compound	symmetry	functional	remark	highest phonon wavenumber at q = 0 (without LO–TO splitting) [1/cm]
ordered Sr2.5Ca0.5Sb2	C2/m, no. 12	r2SCAN+rVV10	has imaginary modes; without LO-TO splitting	169
actinium bismuth iridium oxide (Ac2BiIrO8)	P-1, no. 2	r2SCAN	without LO-TO splitting	676
thallium chromium sulfide (TlCrS2)	R3m, no. 160	r2SCAN	without LO-TO splitting	317
Cu2SiTe3	Cc, no. 9	r2SCAN+rVV10	without LO-TO splitting	359
fresnoite-type O8Rb2V3	-	r2SCAN+U	without LO-TO splitting	1012
In4N12P6S	Cm, no. 8	r2SCAN	without LO-TO splitting	1259
LaMgNaO6Te	P21/m, no. 11	r2SCAN	has imaginary modes; without LO-TO splitting	811
strontium magnesium antimonide (Sr2MgSb2)	Cmc21, no. 36	r2SCAN+rVV10	without LO-TO splitting	258
silver scandium fluoride (AgScF4)	P21/c, no. 14	r2SCAN	without LO-TO splitting	558
manganese chromium vanadium sulfide (MnCrVS4)	Cm, no. 8	r2SCAN	without LO-TO splitting	361
Sr4SbNTe	Cmcm	r2SCAN+rVV10	without LO-TO splitting	438
YIrSn intermetallic	Pnma, no. 62	r2SCAN	without LO-TO splitting	196
Bi2InCrO6	P21/c	r2SCAN+U	without LO-TO splitting	613
AuSTe2	P-1, no. 2	r2SCAN+rVV10	without LO-TO splitting	237
NiMnTeO6	P42nm	r2SCAN+U	without LO-TO splitting	760
barium silver bismuth oxide (Ba3AgBiO6)	R-3c, no. 167	r2SCAN	without LO-TO splitting	549